Simulation summary

LiDyTi₂O₆ (Pmc2₁) was studied in r2SCAN, where its d_h equals 13.3 pC/N, its lowest principal piezoelectric d coefficient (E ∥ polar axis) equals -7.5 pC/N, its maximum shear-mode piezoelectric charge coefficient equals 45.2 pC/N and its highest piezoelectric coupling k² for thickness-shear vibration equals 31.2 %.
NbBeB (P6̄m2) was studied in PBEsol, at 300 K with vibrations, where its atomic volume at 300 K with phonon contributions (PBEsol) equals 10.00 Å3/atom.
Within r2SCAN+rVV10, Lu4N2Se3 (C2/m) is found to have an E_form of -2.08 eV per atom.
Ra₂SrI₆ (Immm) was studied in r2SCAN+rVV10 (remark: without LO-TO splitting), where its highest Γ-point phonon frequency equals 95 cm^-1.
Within r2SCAN, TlI₃ (C2/m) is found to have a D_calc of 5.44 g/cc, a decomposition energy (negative if stable) of 25 meV per atom and a cohesive energy (E_coh) of 1.84 eV per atom.
Cs₂AuScI₆ (Fm3̄m) was studied in r2SCAN+rVV10, where its maximum eigenvalue of the hole effective-mass tensor equals 0.60 m_0, its VB1–VB2 splitting at the VBM equals 0.00 eV, its minimum energy separation to the next conduction band for states near the CBM equals 0.65 eV and its closest approach in energy of the top valence band to the next lower band around the VBM equals 0.00 eV.
Within HSE06, LuCuS2 (Pnma) is found to have a calculated min. direct gap of 2.83 eV, a D_calc of 6.24 g/cc and a decomposition energy (negative if stable) of -16 meV per atom.
K₂YSbSe₄ (P2/m) was studied in r2SCAN+rVV10, where its magnetic moment equals 0.00 μB/atom.
Within HSE06, Sr3As11P3 (P1) is found to have a calculated min. direct gap of 1.55 eV.
Within r2SCAN+rVV10, BaSrYH7 (Cm) is found to have an electron effective mass for density of states calculations of 1.45 m_0, an electron effective mass in the lightest direction of 0.48 m_0, an effective electron mass m_n* in the direction of largest mass of 2.16 m_0, a CB to CB+1 separation ΔE at the CBM k-point of 1.92 eV, a density of states effective mass of holes m_dh of 0.33 m_0 and a smallest principal effective mass of holes of 0.30 m_0.
Ag₂Hg₇P₈Br₆ (C2/m) was studied in r2SCAN, where its electron effective mass for density of states calculations equals 1.00 m_0, its electron effective mass in the lightest direction equals 0.37 m_0, its effective electron mass m_n* in the direction of largest mass equals 2.52 m_0, its CB to CB+1 separation ΔE at the CBM k-point equals 0.96 eV, its density of states effective mass of holes m_dh equals 1.59 m_0 and its smallest principal effective mass of holes equals 0.44 m_0.
La₃Sb (Pm3̄n) was studied in r2SCAN, where its D_calc equals 6.76 g/cc, its cohesive energy (E_coh) equals 4.18 eV per atom and its DOS at the Fermi level equals 1.006 per eV per atom.
NaGeP (R3m) was studied in r2SCAN, where its D_calc equals 3.22 g/cc.
Within HSE06+D3, CaBe₂As₂ (P3̄m1) is found to have a calculated band gap E_g of 1.17 eV.
Within r2SCAN+rVV10, Pd₅CdAs (P4/mmm) is found to have an average 700–1350 nm optical absorption per particle volume for a small spherical nanoparticle in water of 4.5 μm² per μm³ and an average 400–700 nm optical absorption per particle volume for a small spherical nanoparticle in water of 17.4 μm² per μm³.
Na₂MgSnS₄ (I4̄2m) was studied in r2SCAN, of the electrons alone, at long wavelengths, where its optical index n equals 1.928 and its optical birefringence equals 0.101.
YPtGe (Pnma) was studied in r2SCAN, where its magnetic moment equals 0.00 μB/atom.
Within r2SCAN, KAg2P4 (I4/mmm) is found to have an E_form of -0.17 eV per atom.
Na₂CuGaP₂ (Pmmn) was studied in an independent-particle absorption spectrum (r2SCAN+rVV10, shifted to HSE06's gap), where its Δn(589 nm) equals 0.744, its real refractive index (589 nm) equals 3.70 and its calculated offset of the absorption edge above E_g equals 0.11 eV.
Within HSE06, rhombohedral KAsF₆ (R3̄) is found to have a calculated band gap E_g of 8.31 eV.
rhombohedral BaTiO₃ (temperature: 300, grain: 20) was studied in r2SCAN, where its largest principal value of the r2SCAN BTE lattice thermal conductivity tensor at 300 K equals 7.32 W m-1 K-1, its worst-direction phonon thermal conductivity k_ph at 300 K (Boltzmann transport, r2SCAN) equals 7.22 W m-1 K-1, its κ_L,max/κ_L,min at 300 K (r2SCAN, BTE) equals 1.01, its isotopically pure average lattice thermal conductivity at 300 K (r2SCAN, BTE) equals 7.32 W m-1 K-1, its average frequency-normalised phonon linewidth at 300 K (Boltzmann transport, r2SCAN) equals 2.5 % and its proportion of κ_L due to wave-like phonon tunnelling at 300 K (Boltzmann equation, r2SCAN) equals 5 %.
Within a calculation of effective masses (r2SCAN on HSE06's structure, without spin-orbit coupling), K₂AgSb (Cmcm) is found to have a smallest principal effective mass of holes of 1.66 m_0, a maximum eigenvalue of the hole effective-mass tensor of 2.24 m_0, a VB1–VB2 splitting at the VBM of 0.56 eV, a minimum energy separation to the next conduction band for states near the CBM of 0.19 eV, a closest approach in energy of the top valence band to the next lower band around the VBM of 0.33 eV and a larger of the average electron and hole effective masses in r2SCAN of 1.86 m_0.
Within a learned potential, on a structure that the potential relaxed and DFT didn't, Ta₂BeSi (Amm2) is found to have a mean atomic volume of the structure optimised with a machine-learned potential and not with DFT of 13.87 Å3/atom, a ΔE_f with both energy and relaxation from an ML potential instead of DFT of -0.572 eV per atom and a MLP-predicted formation energy with respect to competing phases for a structure relaxed by the MLP only, without DFT of 20 meV per atom.
Within HSE06, Li₂HPO₄ (Pmn2₁) is found to have a calculated band gap E_g of 7.18 eV.